Calculated properties

A 2D sheet of SiAs2 was studied in r2SCAN+rVV10, where its theoretical maximum bandgap in the neighbourhood of the Fermi energy equals 1.736 eV and its theoretical ε(lowest unoccupied) − ε(highest occupied) equals 1.736 eV.
RbPbAs in P63mc was studied in HSE06, where its theoretical maximum bandgap in the neighbourhood of the Fermi energy equals 0.640 eV and its theoretical ε(lowest unoccupied) − ε(highest occupied) equals 0.640 eV.
Within r2SCAN, SrO2 in Cmcm is found to have a theoretical maximum bandgap in the neighbourhood of the Fermi energy of 2.998 eV and a theoretical ε(lowest unoccupied) − ε(highest occupied) of 2.998 eV.
Within WC, substitutional platinum on the indium site in delafossite CuInO2 (1 in 7) is found to have a theoretical maximum bandgap in the neighbourhood of the Fermi energy of 0.307 eV and a theoretical ε(lowest unoccupied) − ε(highest occupied) of 0.000 eV.